1. Ru2CoNiAl4 (space group R-3m), +2.4% uniaxial strain parallel to [0001]: PET-OMat-S (machine-learned potential) energy relative to the unstrained cell 6.145 meV/atom, uniaxial stress, positive in tension 6.261 GPa
2. HfTi2NbSi4 (space group Pmmm), -2.4% equibiaxial strain in (001): MACE-MPA-0 (machine-learned potential) energy relative to the unstrained cell 6.300 meV/atom, mean in-plane stress, positive in tension -2.929 GPa
3. HfZrSe2Te2, ultrathin sheet, uniaxial strain εxx = -2%, x ∥ shortest lattice vector: PET-MAD-S 1.6 (machine-learned potential) energy relative to the unstrained cell 2.793 meV/atom, uniaxial stress, positive in tension -1.036 N/m
4. Co2Ag2In3Al3 (space group Pm), -4.5% biaxial strain in the (001) plane, other dimensions held: PET-OMat-S (machine-learned potential) energy relative to the unstrained cell 54.18 meV/atom, mean in-plane stress, positive in tension -11.80 GPa
5. epsilon-diindium trisulfide, +1.6% equibiaxial strain in (0001): BLYP energy relative to the unstrained cell 4.572 meV/atom, mean in-plane stress, positive in tension 1.799 GPa
6. Pb3Se2Te (space group C2/m), +2% equibiaxial strain in (001): DFT (LDA) energy relative to the unstrained cell 6.216 meV/atom, mean in-plane stress, positive in tension 1.650 GPa
7. gray tin (elemental tin), +3% uniaxial strain parallel to [111]: PET-MAD-S 1.6 (machine-learned potential) energy relative to the unstrained cell 6.158 meV/atom, uniaxial stress, positive in tension 1.825 GPa
8. MgZnO2 (space group P3m1), +0.8% equibiaxial strain in (0001): PET-OMat-S+D3(BJ) (machine-learned potential) energy relative to the unstrained cell 0.831 meV/atom, mean in-plane stress, positive in tension 1.384 GPa
9. CaCdMo2O8 (space group I-4), +1% equibiaxial strain in (100), other strain components zero: DFT-PBEsol energy relative to the unstrained cell 1.290 meV/atom, mean in-plane stress, positive in tension 1.947 GPa
10. Nb2WMoS8 (space group Cm), -3.6% equibiaxial strain in (100), other strain components zero: PBE+D3(BJ) energy relative to the unstrained cell 41.90 meV/atom, mean in-plane stress, positive in tension -11.00 GPa
11. GeSi3O8 (space group Immm), +1.5% biaxial strain in the (001) plane, other dimensions held: DFT-PBE energy relative to the unstrained cell 8.695 meV/atom, mean in-plane stress, positive in tension 10.38 GPa
12. Ga7P5As2 (space group R3m), +3% equibiaxial strain in (10-10), other strain components zero: GFN1-xTB (tight binding) energy relative to the unstrained cell 18.64 meV/atom, mean in-plane stress, positive in tension 4.053 GPa